DFT results

Au2 Ca4 O1 in P21/m, No. 11 was studied in DFT-r2SCAN, where its mean atomic volume equals 26 Å³ per atom.

Nb2MoPt in P4/mmm was studied in DFT-HSE06 (remark: without LO-TO splitting), where its highest optical phonon frequency at Γ equals 251 cm^-1.

Within HSE12s, Al1 Mg3 Pd4 in P4/mmm, No. 123 (P4/mmm order with 33% unlike pairs) is found to have a calculated energy gap of 0.0 eV.

Cd1 Ga4 Se7 in C2/c, No. 15 was studied in DFT-PBEsol (remark: doubtful: the gap is so narrow that the bands may be crossed or inverted), where its calculated Eg^dir equals 0.145 eV.

Within SCAN, Cr3 Fe2 Pt1 in P3m1, No. 156 (remark: doubtful) is found to have an electronic density of states near the Fermi level (within about 0.2 eV) of 0.857 states/eV per atom, a spin polarisation near the Fermi level of -8.40 % and a maximum site-projected spin moment of 3.074 μ_B.

Within vdW-DF-cx, Hf2 Ir5 Mn1 in Amm2, No. 38 (remark: doubtful: it includes the strain energy of another functional's geometry) is found to have an E_form of -0.7 eV/atom.

Within BLYP, Ti3Co2PdSi3 in Amm2 is found to have a mean atomic volume of 14 Å³ per atom.

Co3 W1 in R-3m, No. 166 was studied in N12 (remark: doubtful: it includes the strain energy of another functional's geometry), where its E_form equals -0.1 eV/atom.